First-principles data

r²SCAN+SOC gives a Rb substitutional on Cs in WNaCs2F6 (Fm-3m, no. 225) (on 1 of 6 sublattice sites) (remark: doubtful: the average over energy may be far from the value at the Fermi level itself, and can even change the other way) an average DOS within approximately ±0.4 eV of the Fermi level of 0.625 states/eV per atom.
r2SCAN predicts that PtCoWTi (Pmmm, no. 47) has an average DOS within approximately ±0.4 eV of the Fermi level of 0.820 states/eV per atom.
BEEF-vdW gives InPtCe (P-62m, no. 189) (remark: doubtful: the average over energy may be far from the value at the Fermi level itself, and can even change the other way) an average DOS within approximately ±0.4 eV of the Fermi level of 3.787 states/eV per atom.
r²SCAN+SOC predicts that a neutral P monovacancy in La3PSe2 (Immm, no. 71) (supercell of 30 atoms) has an average DOS within approximately ±0.4 eV of the Fermi level of 0.522 states/eV per atom.
r2SCAN predicts that a Zn substitutional on Ni in nickel aluminate (NiAl2O4) (I4_1/amd, no. 141) (on 1 of 4 sublattice sites) (remark: doubtful: the cells may differ in a second way, such as a distortion that only some of them made, so their differences needn't come from the stated change) has an average DOS within approximately ±0.4 eV of the Fermi level of 0.103 states/eV per atom and a max. atomic spin moment ms of 1.681 Bohr magnetons.
HISS gives Zn substituting for In in Mg3Au2In (Pmc21) (1 in 4) an average DOS within approximately ±0.4 eV of the Fermi level of 0.234 states/eV per atom.
PBEsol gives a P substitutional on S (site 3 of 3) in Sc8Se3S4 (C2/m, no. 12) (on 1 of 8 sublattice sites) an average DOS within approximately ±0.4 eV of the Fermi level of 0.490 states/eV per atom.
HSE06 gives a neutral Hf vacancy (site 2 of 2) in TiHf2NbC4 (P2/m) (32-atom cell) an average DOS within approximately ±0.4 eV of the Fermi level of 0.183 states/eV per atom.